PBEsol gives a neutral Li-on-Nb antisite in Li2NbBiO6 (space group R3) (40-atom cell) a net spin moment of the cell of 3.999 μB and a largest spin moment on one atom of 0.566 μB. r²SCAN predicts that In substituting for Ti (site 2 of 2) in HfWTi2O8 (space group Cmm2) (1 in 4) has a net spin moment of the cell of 0.986 μB and a largest spin moment on one atom of 0.229 μB. r²SCAN predicts that Mg substituting for Ga in GaAl2As3 (space group P3m1) (1 in 4) (remark: doubtful) has a net spin moment of the cell of 0.222 μB and a largest spin moment on one atom of 0.028 μB. PBE predicts that substitutional antimony on the titanium site (Sb(Ti)) in TiSnO4 (space group F-43m) (on 1 of 4 sublattice sites) has a net spin moment of the cell of 1 μB and a largest spin moment on one atom of 0.395 μB. PBE gives neutral aluminum on the cobalt site (Al(Co)) in CoAl (cobalt aluminide) (space group P213) (32-atom host supercell) (remark: doubtful) a net spin moment of the cell of 3.022 μB. PBEsol predicts that a neutral vacancy on the boron sublattice (V(B)) in w-boron nitride (36-atom host supercell) (remark: doubtful: the moment doesn't fit the electron count, so bands are partly filled on this k-mesh) has a net spin moment of the cell of 1.312 μB and a largest spin moment on one atom of 0.206 μB. PBEsol gives substitutional carbon on the nitrogen site (C(N)) (next to 3 Si) in Hf3Si3N8 (space group R3) (on 1 of 16 sublattice sites) a net spin moment of the cell of 0.999 μB and a largest spin moment on one atom of 0.341 μB. PBEsol predicts that a neutral vacancy on the scandium sublattice (V(Sc)) (site 2 of 2) in LaSc2BiO6 (space group R3) (30-atom host supercell) has a net spin moment of the cell of 1 μB and a largest spin moment on one atom of 0.166 μB.